crystal; space group; system; theory; remark; result; experiment
CeO2; I41/amd; -; DFT-LDA; -; "cell length a 4.233 Å; lattice parameter c 11.62 Å; mass per unit volume 5.491 g cm⁻³; avg. NN distance r_NN 2.209 Å; shortest interatomic distance involving Ce 2.209 Å"; CeO2 (Fm-3m): density 7.3 g/cm³ (approximate)
beta-Ge3N4; -; -; DFT (PBEsol); -; "lowest ω_opt(Γ) (< 0 if imaginary) 105.5 cm⁻¹; relative permittivity ε_r (electronic contribution, averaged over directions) 5.126"; -
PbSn4S5; I4/mmm; -; r2SCAN meta-GGA; -; average volume per atom 25.1 Å^3/atom; -
Li2MgZrO4; I-4m2; under uniaxial strain of +1.6% in the [001] direction, other dimensions fixed; rigid-ion Morse (force field); -; "ΔE vs. the undeformed cell 0.788 meV/atom; uniaxial stress (+ tensile, − compressive) 1.531 GPa"; -
CaMg2As2; P-3m1; -; DFT (PBEsol); -; theoretical bandgap 1.21 eV; -
BaPd2Bi2; P4/mmm; -; PET-OMat-S (machine-learned potential); without LO-TO splitting; highest optical phonon frequency at Γ 153 cm⁻¹; -
TiHfO4; F-43m; -; DFT (PBEsol); -; average volume per atom 26.9 Å^3/atom; -
Ti2Ru2CN; I-4m2; -; PET-OMat-S (machine-learned potential); -; lowest ω_opt(Γ) (< 0 if imaginary) 41.31 cm⁻¹; -
RbNa2Mn2F7; I4/mmm; -; PBE+U; -; "cell length a 4.254 Å; lattice parameter c 20.51 Å"; -
CdZnO2; P3m1; +3% biaxial strain in the (0001) plane; SevenNet-0+D3(BJ) (machine-learned potential); -; average volume per atom 14.7 Å^3/atom; -
Pd2Co2GeSi; P-6m2; using the Pd2Ir2GeSi cell parameters; DFT-LDA; -; "density of states N(E) averaged over approximately E_F ± 0.2 eV 0.824 states/eV per atom; spin polarisation in the vicinity of the Fermi level -24.94 %; maximum site-projected spin moment 0.463 Bohr magnetons"; -
GeSiO4; I-4; ε_[100] = -2%, uniaxial; DFT (PBE); -; theoretical minimum direct band gap 4.678 eV; -